Simulation summary

Within DFT (r2SCAN), BaZnBO3F [P-6] (+2% biaxial strain in the (11-20) plane) is found to have a lowest q = 0 optical phonon frequency ν$_{opt}$ (minus sign if imaginary) of 107.0 cm-1, an average ε$_∞$ of 2.877 and a static refractive index n(0) averaged over directions of 1.696.
Within optB88-vdW, tetragonal CrSn$_2$ [I4/mmm] is found to have a lowest q = 0 optical phonon frequency ν$_{opt}$ (minus sign if imaginary) of 122.9 cm-1.
Within DFT (PBEsol), CdRuNiPb [F-43m] is found to have a lowest q = 0 optical phonon frequency ν$_{opt}$ (minus sign if imaginary) of 112.9 cm-1.
Within DFT (r2SCAN), triclinic HgGaAlSeTe$_3$ [P1] is found to have a lowest q = 0 optical phonon frequency ν$_{opt}$ (minus sign if imaginary) of 38.55 cm-1.